First-principles data

Ba2In4GaSn3 (space group P-4m2) by DFT-r2SCAN → real part of the dielectric function at 633 nm 2.5, imaginary dielectric function ε_2(633 nm) 28
KMnClF2 (space group P4/mmm) by r²SCAN+U → average electron effective mass 0.49 m_e